compound  space group  theory  result
MgV3O9  C2/c  r²SCAN  compression modulus 28 GPa
BaPtCuGa  R3m  r²SCAN  bare Drude plasma energy 5.00 eV; minimum unscreened ħω_p over polarizations 2.42 eV; energy of the lowest-lying plasmon 9.97 eV; LSPR quality factor −ε′/ε″ (λ = 633 nm) 0.66; solar absorptivity of the opaque material 41 %; daylight transmittance of a 10 nm film 47 %
K7SrGd2B15O30  R32  r²SCAN  local magnetic moment on Gd 6.84 μB
Ba3Pd7Pt2  R-3m  r²SCAN  nearest-neighbour Pd–Pt distance 2.68 angstrom; shortest Pd–Pd distance 2.81 angstrom; nearest-neighbour Ba–Pd distance 3.23 angstrom; nearest-neighbour Ba–Pt distance 3.26 angstrom